Calculated properties

Compound & Space group & Case & Functional & Remark & Result & experiment \\
\hline
Fe$_2$PtNi & I4/mmm & - & DFT-PBEsol & - & electronic density of states near the Fermi level (within about 0.2 eV) 0.619 states/eV per atom; mean Fermi velocity ⟨v$_F$⟩ 4.317 10⁵ m/s; degree of spin polarisation around E$_F$ -36.63 %; highest spin moment of any atom 2.694 μB & - \\
La$_2$Al$_2$I & P6$_3$/mmc & - & r2SCAN+rVV10 & - & electronic density of states near the Fermi level (within about 0.2 eV) 0.376 states/eV per atom & - \\
VNbO$_4$ & Cmmm & -2% biaxial strain in the (100) plane & AM05 & - & electronic density of states near the Fermi level (within about 0.2 eV) 0.545 states/eV per atom; degree of spin polarisation around E$_F$ 81.50 %; highest spin moment of any atom 1.451 μB & - \\
La$_2$AuAgAl$_6$ & P4mm & +2% uniaxial strain along [010] & DFT-PBE & - & electronic density of states near the Fermi level (within about 0.2 eV) 0.270 states/eV per atom & - \\
NaCuAl2O4 & P-6m2 & - & DFT-PBE & doubtful & electronic density of states near the Fermi level (within about 0.2 eV) 0.071 states/eV per atom & - \\
K (potassium) & Im$\bar{3}$m & - & PBE+D4 & - & electronic density of states near the Fermi level (within about 0.2 eV) 0.725 states/eV per atom; mean Fermi velocity ⟨v$_F$⟩ 8.466 10⁵ m/s; G$_{VRH}$ 1.44 GPa; polycrystalline Young's modulus (Hill) 4.02 GPa; elastic stiffness coefficient c$_{11}$ 7.20 GPa; elastic stiffness coefficient c$_{12}$ 6.34 GPa & shear modulus 1.3 GPa (bcc), Young's modulus 3.4 GPa, C11 3.7 GPa (300 K), C12 3.1 GPa (cubic, single crystal, 298 K, adiabatic) \\
VSnSe$_4$ & P3m1 & - & DFT (LDA) & - & electronic density of states near the Fermi level (within about 0.2 eV) 0.452 states/eV per atom; degree of spin polarisation around E$_F$ 70.68 %; highest spin moment of any atom 1.183 μB & - \\
ZrHfSi2 & Pmmm & on the lattice of ZrTiSi2 & DFT-PBE & doubtful & electronic density of states near the Fermi level (within about 0.2 eV) 0.384 states/eV per atom & - \\
Co2PdNi3 & P3m1 & -4.5% biaxial strain in the (0001) plane, other dimensions held & DFT-PBEsol & - & electronic density of states near the Fermi level (within about 0.2 eV) 1.072 states/eV per atom; degree of spin polarisation around E$_F$ -69.51 %; highest spin moment of any atom 1.664 μB; strain energy 91.94 meV atom⁻¹; mean in-plane normal stress in the tension-positive convention -33.12 GPa & - \\
PdAuBi8 & C222 & on the lattice of PdAuSn8 & DFT-r2SCAN & - & electronic density of states near the Fermi level (within about 0.2 eV) 0.506 states/eV per atom & - \\
AlBNSb & Cm & -1.5% uniaxial strain along [010] & DFT-PBEsol & - & electronic density of states near the Fermi level (within about 0.2 eV) 0.301 states/eV per atom & - \\
InBi & R-3m & - & DFT (LDA) & - & electronic density of states near the Fermi level (within about 0.2 eV) 0.546 states/eV per atom; E − E(P4/nmm) 88.59 meV atom⁻¹ & - \\
eta-AuSn$_4$ & Ccce & -0.5% biaxial strain in the (001) plane & DFT-PBEsol & - & electronic density of states near the Fermi level (within about 0.2 eV) 0.438 states/eV per atom; strain energy 0.471 meV atom⁻¹; mean in-plane normal stress in the tension-positive convention -0.548 GPa & - \\
NbMoN$_2$ & P$\bar{3}$m1 & +3% uniaxial strain along [0001] & DFT-PBEsol & - & electronic density of states near the Fermi level (within about 0.2 eV) 0.421 states/eV per atom & - \\
Pd$_2$Mg$_3$ & P$\bar{3}$m1 & on the lattice of Pd2In3 & LAK & - & electronic density of states near the Fermi level (within about 0.2 eV) 0.375 states/eV per atom & - \\
TaNbP$_2$ & Pmmn & - & r2SCAN+rVV10 & - & electronic density of states near the Fermi level (within about 0.2 eV) 0.565 states/eV per atom & - \\